formula; symmetry; method; bulk modulus K [GPa]; observed
Hf11Ga10; I4/mmm, tetragonal; r2SCAN; 130; -
CaAlF5; P21/c; r2SCAN; 69; -
InAsSe; Pnma; r²SCAN+rVV10; 28; -
Sc4AsTe3; P-3m1, trigonal; r²SCAN+rVV10; 76; -
K2NaAlAs2; Ibam; r²SCAN+rVV10; 27; -
ThRu2Al10; Cmcm; r2SCAN; 128; -
ZrN; P63/mmc; r2SCAN; 258; ZrN (Fm-3m): bulk modulus 248 GPa
CaAcZn2; Fm-3m, cubic; r2SCAN; 41; -
CdI2-type hafnium(IV) sulfide; -; r²SCAN+rVV10; 39; bulk modulus 31.9 GPa
HfZr3O8; P-1; r2SCAN; 193; -
Ca2Bi2O5; P-1, triclinic; r²SCAN+rVV10; 57; -
SnGe3; P-4m2, tetragonal; r²SCAN+rVV10; 63; -
Nd2Mn3CuGe4; P-4m2, tetragonal; r2SCAN; 88; -
Cd2Pt3O8; C2/m, monoclinic; r²SCAN+U; 136; -
CaAgZn; C2/m, monoclinic; r2SCAN; 53; -
KCu2Se2; I4/mmm; r²SCAN+rVV10; 42; -